{"compound": "interstitial F in a heterostructure of monoclinic HfO2(010) between TiN(001) electrodes", "system": "2.3 Å inside the electrode from interface 1, 9.4×10¹³ per cm²", "method": "r²SCAN", "remark": "one site in one model; the defect moves or rebonds away from this site", "length of the F atom's shortest bond, to Ti [Å]": 2.18, "Bader charge of the F atom [e]": -0.87}